monoclinic Sr₂CdAuZn₄ intermetallic (Pm, No. 6)
functional: rMS-RPBEl
remark: doubtful: it includes the strain energy of another functional's geometry
E_form: -0.3 eV/atom